- ordered Sn0.5Ge0.5Bi2Te4, two-dimensional crystal, ε_yy = +3%, other strain components zero, y in-plane and ⊥ shortest lattice vector: PET-MAD-S 1.6 (machine-learned potential) energy relative to the unstrained cell 4.319 meV/atom, uniaxial stress, positive in tension 1.856 N/m
- Hf2Au in I4/mmm, -0.75% biaxial strain in the (001) plane: DFT-PBEsol strain normal to the (001) plane 0.990 %
- NaBiTi2O6 (sodium bismuth titanium oxide) in #99: PBE+U energy relative to the R3 structure -0.640 meV/atom
- Mg2H2O3, two-dimensional crystal, both in-plane lattice constants changed by +1.5%: PET-OMat-S+D3(BJ) (machine-learned potential) energy relative to the unstrained cell 3.178 meV/atom, mean in-plane stress, positive in tension 2.690 N/m